[r2SCAN + Landauer transport] Ag-decorated Σ11 (113)[1-10] STGB of FCC Rh, substituting for Rh, 2.78 solute atoms per nm² (remark: this method missed its lab check on pure metals' clean boundaries; may not be converged): added area-specific resistance vs. the undoped boundary = 0.126 fΩ m², RA = 0.320 fΩ m², average electron reflection coefficient = 43.1 %, G/A (Landauer) = 1.346 ×10¹⁵ S/m²
[PBEsol + SOC + Landauer transport] Cu-decorated Σ11 (113)[1-10] STGB of FCC Ir, substituting for Ir, 1.17 solute atoms per nm² (remark: the same calculation in r2SCAN missed its lab check on pure metals' clean boundaries; may not be converged): added area-specific resistance vs. the undoped boundary = 0.060 fΩ m², RA = 0.388 fΩ m², average electron reflection coefficient = 42.9 %, G/A (Landauer) = 1.106 ×10¹⁵ S/m²
[r2SCAN + Landauer transport] substitutional Co on the Ni site at the Σ7(321)[-111] symmetric tilt grain boundary in CsCl-type NiAl, 1.09 solute atoms per nm² (remark: this method missed its lab check on pure metals' clean boundaries; what a magnetic solute adds depends strongly on the functional; the functionals differ on the solute's moment; may not be converged): added area-specific resistance vs. the undoped boundary = 0.083 fΩ m², RA = 0.822 fΩ m², average electron reflection coefficient = 46.2 %, G/A (Landauer) = 0.5617 ×10¹⁵ S/m²
[r2SCAN + Landauer transport] Ru substituting for Al at the Σ5 (310)[001] symmetric tilt grain boundary in θ-CuAl2, 1.1 solute atoms per nm² (remark: this method missed its lab check on pure metals' clean boundaries; may include another fault beside the boundary; may not be converged): added area-specific resistance vs. the undoped boundary = 0.223 fΩ m², RA = 0.725 fΩ m², average electron reflection coefficient = 40.2 %, G/A (Landauer) = 0.5540 ×10¹⁵ S/m²
[LAK + Landauer transport] P solute at the Σ13(510)[001] symmetric tilt grain boundary of fcc Cu, substituting for Cu, 3.07 solute atoms per nm² (remark: the same calculation in r2SCAN missed its lab check on pure metals' clean boundaries; may not be converged): added area-specific resistance vs. the undoped boundary = 0.253 fΩ m², RA = 0.368 fΩ m², average electron reflection coefficient = 29.3 %, G/A (Landauer) = 0.7959 ×10¹⁵ S/m²
[PBEsol + Landauer transport] Ti at the Σ5 (210)[001] symmetric tilt grain boundary in bcc W, substituting for W, 1.11 solute atoms per nm² (remark: the same calculation in r2SCAN missed its lab check on pure metals' clean boundaries; may not be converged): added area-specific resistance vs. the undoped boundary = 0.050 fΩ m², RA = 1.38 fΩ m², average electron reflection coefficient = 56.4 %, G/A (Landauer) = 0.4074 ×10¹⁵ S/m²
[LAK + Landauer transport] Sc at the Σ9 (114)[1-10] symmetric tilt grain boundary in bcc Mo, substituting for Mo, 4.75 solute atoms per nm² (remark: the same calculation in r2SCAN missed its lab check on pure metals' clean boundaries; may not be converged): added area-specific resistance vs. the undoped boundary = 0.11 fΩ m², RA = 1.07 fΩ m², average electron reflection coefficient = 55.9 %, G/A (Landauer) = 0.5228 ×10¹⁵ S/m²
[r2SCAN + Landauer transport] Mo substituting for Si at the (101) twin boundary in MnP-type NiSi, 0.99 solute atoms per nm² (remark: this method missed its lab check on pure metals' clean boundaries; a lower structure may exist; may not be converged): added area-specific resistance vs. the undoped boundary = 0.24 fΩ m², RA = 1.92 fΩ m², average electron reflection coefficient = 54.4 %, G/A (Landauer) = 0.2841 ×10¹⁵ S/m²